Calculated properties

We ran optB86b-vdW on PdPt3Se8 [R-3m] (remark: doubtful: it includes the strain energy of another functional's geometry) and found that its formation energy from the elements is -0.32 eV/atom. We ran r2SCAN meta-GGA on GaSiGe2C3N [Pm] and found that its formation energy from the elements is -0.06 eV/atom. When U3Fe2PtGa3 [P-6] is calculated with r2SCAN meta-GGA (remark: doubtful: the cell isn't fully relaxed), the formation energy from the elements is -0.36 eV/atom. When Sc3C [R-3m] is calculated with r2SCAN meta-GGA, the formation energy from the elements is -0.39 eV/atom. We ran HSE06 hybrid DFT on SrNiAl2 [R-3m] (remark: doubtful: it includes the strain energy of another functional's geometry) and found that its formation energy from the elements is -0.36 eV/atom. When YBiSe [P4/nmm] is calculated with rev-vdW-DF2 (remark: doubtful: it includes the strain energy of another functional's geometry), the formation energy from the elements is -1.25 eV/atom. We ran HSE06 hybrid DFT on Ru2SrSiP [I4mm] (remark: doubtful: it includes the strain energy of another functional's geometry) and found that its formation energy from the elements is -0.94 eV/atom. When Zn2PdAgTi8 [I4/mmm] is calculated with AM05, the formation energy from the elements is -0.21 eV/atom. We ran DFT (PBEsol) on Hf2Pt2GaBi [I-42d] and found that its formation energy from the elements is -0.81 eV/atom. When Al2Au2MgBa [P-3m1] is calculated with HSE06 hybrid DFT (remark: doubtful: it includes the strain energy of another functional's geometry), the formation energy from the elements is -0.58 eV/atom. We ran DFT (PBEsol) on HfZr7Pt2Cu2 [Cm] and found that its formation energy from the elements is -0.43 eV/atom. When Ni2Y2Te [P-6m2] is calculated with DFT-LDA (remark: doubtful: it includes the strain energy of another functional's geometry), the formation energy from the elements is -0.81 eV/atom.